With r²SCAN, we obtain for a (100)-oriented cubic InNbF6 surface (space group Fm-3m, No. 225) (outermost layer F, subsurface InNbF4) an energy of filled surface states above the top of the valence band of 0.30 eV and an isotropic part of the surface stress tensor (positive for tension) of 0.1 N/m.
Calculations on the (010) surface plane of triclinic BiMgO(AsO4) (space group P-1, No. 2) (outermost layer O, subsurface As) with r²SCAN yield an energy of filled surface states above the top of the valence band of 0.26 eV, a depth of empty surface states below the conduction band minimum of 0.29 eV and an isotropic part of the surface stress tensor (positive for tension) of 2.1 N/m.
Calculations on a (001)-oriented orthorhombic BaLaCuTe3 surface (space group Pnma, No. 62) (outermost layer Ba, subsurface Te) with r2SCAN+rVV10 yield an energy of filled surface states above the top of the valence band of 0.13 eV and an isotropic part of the surface stress tensor (positive for tension) of -0.5 N/m.
Calculations on a (001)-oriented T-lanthanum cuprate surface (space group I4/mmm, No. 139) (outermost layer O, subsurface La) with r²SCAN yield an energy of filled surface states above the top of the valence band of 0.29 eV and an isotropic part of the surface stress tensor (positive for tension) of 4.2 N/m.
Calculations on the (10-1) surface plane of monoclinic sodium trihydrogen selenite (NaH3Se2O6) (space group P21/c, No. 14) (outermost layer H (out of HO), subsurface O, O (out of HO), O, NaHSe2, O and HO) with r²SCAN yield an energy of filled surface states above the top of the valence band of 0.10 eV and an isotropic part of the surface stress tensor (positive for tension) of 0.1 N/m.
Calculations on a (10-11)-oriented rhombohedral Ba3Y4O9 surface (space group R32, No. 155) (outermost layer O, subsurface O and Ba) with r²SCAN yield an energy of filled surface states above the top of the valence band of 0.18 eV, a depth of empty surface states below the conduction band minimum of 0.51 eV and an isotropic part of the surface stress tensor (positive for tension) of 0.6 N/m.
With r²SCAN, we obtain for the (110) surface plane of cubic barium samarium niobate (Ba2SmNbO6) (space group Fm-3m, No. 225) (outermost layer 2 O, subsurface Ba2SmNbO2) (remark: 4f levels left out) an energy of filled surface states above the top of the valence band of 0.53 eV, a depth of empty surface states below the conduction band minimum of 0.14 eV and an isotropic part of the surface stress tensor (positive for tension) of 0.2 N/m.
Calculations on a (01-15)-oriented rhombohedral Ba2MnB6O12 surface (space group R-3, No. 148) (outermost layer O, subsurface O, O and B) with r2SCAN+U yield an energy of filled surface states above the top of the valence band of 0.67 eV, a depth of empty surface states below the conduction band minimum of 0.24 eV and an isotropic part of the surface stress tensor (positive for tension) of 0.4 N/m.
With r²SCAN, we obtain for the (001) surface of YMoN3 (space group C2/c) (ending in N over 2 N) an energy of filled surface states above the top of the valence band of 0.52 eV and an isotropic part of the surface stress tensor (positive for tension) of 0.4 N/m.
With r²SCAN, we obtain for a (210)-oriented cubic LaInF6 surface (space group Fm-3m, No. 225) (outermost layer F, subsurface F and LaInF2) an energy of filled surface states above the top of the valence band of 1.59 eV, a depth of empty surface states below the conduction band minimum of 0.85 eV and an isotropic part of the surface stress tensor (positive for tension) of 0.4 N/m.
With r²SCAN, we obtain for the (001) surface plane of monoclinic CsVO2(SeO3) (space group P21, No. 4) (outermost layer O, subsurface Se and O) an energy of filled surface states above the top of the valence band of 0.41 eV and an isotropic part of the surface stress tensor (positive for tension) of 0.2 N/m.
With r²SCAN, we obtain for a (011)-oriented monoclinic La4Ga2O9 surface (space group P21/c, No. 14) (outermost layer O, subsurface O and 2 Ga) an energy of filled surface states above the top of the valence band of 0.82 eV, a depth of empty surface states below the conduction band minimum of 0.86 eV and an isotropic part of the surface stress tensor (positive for tension) of 0.4 N/m.
With r²SCAN, we obtain for the (100) surface of Sr2MgMoO6 (space group I4/m) (ending in O over O) an energy of filled surface states above the top of the valence band of 0.54 eV and an isotropic part of the surface stress tensor (positive for tension) of 0.4 N/m.
Calculations on the (11-1) surface plane of monoclinic dysprosium tantalate (DyTaO4) (space group P2/c, No. 13) (outermost layer O, subsurface 2 O) with r²SCAN (remark: 4f levels left out) yield an energy of filled surface states above the top of the valence band of 0.27 eV and an isotropic part of the surface stress tensor (positive for tension) of 2.5 N/m.
With r2SCAN+rVV10, we obtain for a (111)-oriented monoclinic C4H4BrCsN2O3 surface (space group P21/c, No. 14) (outermost layer H, subsurface OHBr) an energy of filled surface states above the top of the valence band of 0.88 eV and an isotropic part of the surface stress tensor (positive for tension) of 0.0 N/m.
With r2SCAN+rVV10, we obtain for a (010)-oriented monoclinic Zn(NO3)2·2H2O surface (space group P21/c, No. 14) (outermost layer O, subsurface O, N, H, half a plane of O, H and Zn) an energy of filled surface states above the top of the valence band of 0.24 eV and an isotropic part of the surface stress tensor (positive for tension) of 0.0 N/m.
Calculations on a (11-22)-oriented trigonal SrPdTeO6 surface (space group P312, No. 149) (outermost layer O, subsurface 2 O) with r²SCAN yield an energy of filled surface states above the top of the valence band of 0.77 eV, a depth of empty surface states below the conduction band minimum of 0.85 eV and an isotropic part of the surface stress tensor (positive for tension) of 0.8 N/m.
With r2SCAN+U, we obtain for the (100) surface of inverse trirutile Cr2WO6 (space group P42/mnm) (ending in 3 O over Cr2W) an energy of filled surface states above the top of the valence band of 0.63 eV and an isotropic part of the surface stress tensor (positive for tension) of 0.5 N/m.
Calculations on a (010)-oriented orthorhombic Zn3MoN4 surface (space group Pmn21, No. 31) (outermost layer Zn2N2, subsurface ZnMoN) with r²SCAN yield an energy of filled surface states above the top of the valence band of 0.17 eV and an isotropic part of the surface stress tensor (positive for tension) of -1.3 N/m.
With r²SCAN, we obtain for the (101) surface plane of tetragonal tristrontium silicate (Sr3SiO5) (space group I4/mcm, No. 140) (outermost layer half a plane of O, subsurface O and Sr) an energy of filled surface states above the top of the valence band of 0.60 eV, a depth of empty surface states below the conduction band minimum of 1.30 eV and an isotropic part of the surface stress tensor (positive for tension) of 0.5 N/m.
Calculations on a (10-10)-oriented rhombohedral WTeO6 surface (space group R-3, No. 148) (outermost layer 2 O, subsurface WTeO2) with r²SCAN yield an energy of filled surface states above the top of the valence band of 1.08 eV and an isotropic part of the surface stress tensor (positive for tension) of -1.9 N/m.
With r2SCAN+U, we obtain for a (11-1)-oriented clinopyroxene CaMnSi2O6 surface (outermost layer CaO, subsurface Si) an energy of filled surface states above the top of the valence band of 0.20 eV, a depth of empty surface states below the conduction band minimum of 0.31 eV and an isotropic part of the surface stress tensor (positive for tension) of 0.0 N/m.
Calculations on a (001)-oriented monoclinic CaMoO3 surface (space group P21/c, No. 14) (outermost layer 2 O, subsurface Ca) with r2SCAN+U yield an energy of filled surface states above the top of the valence band of 0.15 eV and an isotropic part of the surface stress tensor (positive for tension) of 0.3 N/m.
With r²SCAN, we obtain for the (001) surface of GaVO4 (space group C2/m) (ending in 2 O over GaO) an energy of filled surface states above the top of the valence band of 0.12 eV and an isotropic part of the surface stress tensor (positive for tension) of 3.9 N/m.
Calculations on the (110) surface of Na2LiBe2F7 (space group P-421m) (ending in half a plane of Li over 2 F) with r²SCAN yield an energy of filled surface states above the top of the valence band of 0.49 eV, a depth of empty surface states below the conduction band minimum of 0.12 eV and an isotropic part of the surface stress tensor (positive for tension) of 0.3 N/m.
With r2SCAN+U, we obtain for the (011) surface plane of monoclinic Ag2VO(P2O7) (space group P21/c, No. 14) (outermost layer Ag (out of Ag2O), subsurface half a plane of O, half a plane of O, AgO (out of Ag2O) and O) an energy of filled surface states above the top of the valence band of 0.13 eV and an isotropic part of the surface stress tensor (positive for tension) of 0.1 N/m.
With r²SCAN, we obtain for the (101) surface plane of orthorhombic caesium chromate (Cs2CrO4) (space group Pnma, No. 62) (outermost layer O, subsurface O) an energy of filled surface states above the top of the valence band of 0.62 eV, a depth of empty surface states below the conduction band minimum of 0.13 eV and an isotropic part of the surface stress tensor (positive for tension) of 0.0 N/m.
With r²SCAN, we obtain for a (110)-oriented orthorhombic Mg3CdO4 surface (space group Pmn21, No. 31) (outermost layer CdO, subsurface MgO) an energy of filled surface states above the top of the valence band of 0.35 eV and an isotropic part of the surface stress tensor (positive for tension) of -0.5 N/m.
Calculations on a (10-14)-oriented rhombohedral ZnMnO3 surface (space group R-3, No. 148) (outermost layer O, subsurface 2 O) with r2SCAN+U yield an energy of filled surface states above the top of the valence band of 0.39 eV, a depth of empty surface states below the conduction band minimum of 0.44 eV and an isotropic part of the surface stress tensor (positive for tension) of 2.7 N/m.
With r²SCAN, we obtain for a (100)-oriented orthorhombic silver thiogallate surface (outermost layer S, subsurface Ag) an energy of filled surface states above the top of the valence band of 0.19 eV and an isotropic part of the surface stress tensor (positive for tension) of 0.5 N/m.
With r²SCAN, we obtain for the (131) surface plane of orthorhombic gallium antimonate (GaSbO4) (space group Cmmm, No. 65) (outermost layer O, subsurface O and GaSb) an energy of filled surface states above the top of the valence band of 0.10 eV and an isotropic part of the surface stress tensor (positive for tension) of 1.2 N/m.
With r²SCAN, we obtain for the (001) surface plane of monoclinic SrVO2(PO4) (space group P21/c, No. 14) (outermost layer O, subsurface Sr) an energy of filled surface states above the top of the valence band of 0.18 eV and an isotropic part of the surface stress tensor (positive for tension) of 0.8 N/m.